Calculations on the (111) surface plane of chromium tungsten oxide CrWO4 (space group Cmmm, #65) (outermost layer 2 O, subsurface CrW, from the bulk band edges) with HSE yield an E_vac − E_CBM of 4.64 eV.

Calculations on the (130) surface plane of barium bismuth selenide BaBi2Se4 (space group Cmcm, #63) (outermost layer BaSe, subsurface 2 Se, from the bulk band edges) with r²SCAN+rVV10 yield an E_vac − E_CBM of 3.87 eV.

With r²SCAN, we obtain for the (10-11) surface of BaNbO3 (space group P63/mmc) (ending in BaO3 over BaO, from the bulk band edges) an E_vac − E_CBM of 2.34 eV.

With r²SCAN, we obtain for the (101) surface of Zn2SnGeP4 (space group I-4) (ending in P over Zn, P and Ge, from the bulk band edges) an E_vac − E_CBM of 3.97 eV.

With r²SCAN, we obtain for the (100) K3H5P4O14 surface (space group C2/c, #15) (outermost layer half a plane of H, subsurface O, from the bulk band edges) an E_vac − E_CBM of 1.65 eV.

With HSE, we obtain for the (10-10) surface plane of yttrium manganese gallium sulfide Y3MnGaS7 (space group P63, #173) (outermost layer half a plane of Mn, subsurface S, from the bulk band edges) an E_vac − E_CBM of 2.74 eV.

With r²SCAN, we obtain for the (11-20) IrAl2In2Ba5O13Cl surface (space group P63/mmc, #194) (outermost layer 4 O, subsurface Ba5In2Al2IrO5Cl, from the bulk band edges) an E_vac − E_CBM of 4.85 eV.

Calculations on the (010) surface of CaTa2O6 (space group Pnma) (ending in half a plane of CaO2 over O, from the bulk band edges) with HSE yield an E_vac − E_CBM of 2.79 eV.

Calculations on the (111) surface of Ba2NiWO6 (space group Fm-3m) (ending in half a plane of Ni over BaO3, from the bulk band edges) with r²SCAN+U yield an E_vac − E_CBM of 1.25 eV.

With HSE, we obtain for the (101) surface of C20H32CdN4O6S2 (space group P-1) (ending in O (out of OH2S) over H, H (out of CH3), CH2 (out of CH3), H2S (out of OH2S) and N, from the bulk band edges) an E_vac − E_CBM of 2.85 eV.

With HSE, we obtain for the (110) zinc silicate surface (space group I-42d, #122) (outermost layer O, subsurface O and Zn, from the bulk band edges) an E_vac − E_CBM of 4.90 eV.

With r²SCAN, we obtain for the (01-12) dolomite-type MgSnB2O6 surface (outermost layer half a plane of B2O2, subsurface 2 O, from the bulk band edges) an E_vac − E_CBM of 3.92 eV.